Calculated properties

DFT (PBEsol) predicts that Ba2HfZrO6 [P4/mmm] has an average volume per atom of 14.5 Å³ per atom.
PBE+D3(BJ) gives Al₂SeS [P6̄m2] (remark: doubtful) an average volume per atom of 22.9 Å³ per atom.